First-principles data

DFT-PBEsol run on Pb2ZrNbO6 (P4mm) finished: density of electronic states g(E) within roughly 0.2 eV on either side of the Fermi level = 0.276 states/eV per atom
optB88-vdW run on Nb4Te3 (R-3m, No. 166) finished: density of electronic states g(E) within roughly 0.2 eV on either side of the Fermi level = 1.053 states/eV per atom
DFT-PBEsol run on IrMn6N2Ni (P4/mmm, No. 123), at 10 GPa finished: density of electronic states g(E) within roughly 0.2 eV on either side of the Fermi level = 1.170 states/eV per atom
DFT (LDA) run on AgAu2 (Immm, No. 71), -1.5% biaxial strain in the (001) plane finished: density of electronic states g(E) within roughly 0.2 eV on either side of the Fermi level = 0.253 states/eV per atom, average band velocity magnitude at EF = 12.68 10⁵ m/s, energy difference ΔE with respect to the unstrained lattice = 5.085 meV atom⁻¹, mean in-plane stress (negative in compression) = -3.275 GPa
AM05 run on MnP-type PtSi, +3% biaxial strain in the (001) plane finished: density of electronic states g(E) within roughly 0.2 eV on either side of the Fermi level = 0.244 states/eV per atom
DFT-PBE run on C2SiTa2V (I4mm, No. 107) finished: density of electronic states g(E) within roughly 0.2 eV on either side of the Fermi level = 0.390 states/eV per atom
DFT-PBEsol run on Co5Ni (P2/m) finished: density of electronic states g(E) within roughly 0.2 eV on either side of the Fermi level = 1.095 states/eV per atom, electron spin polarization in an energy window around EF = -72.40 %, largest local magnetic moment (spin contribution) = 1.651 μB
DFT (LDA) run on Ge4Ni3Pd (Pm, No. 6), -2.4% biaxial strain in the (010) plane, other dimensions held finished: density of electronic states g(E) within roughly 0.2 eV on either side of the Fermi level = 0.259 states/eV per atom, energy difference ΔE with respect to the unstrained lattice = 17.32 meV atom⁻¹, mean in-plane stress (negative in compression) = -9.215 GPa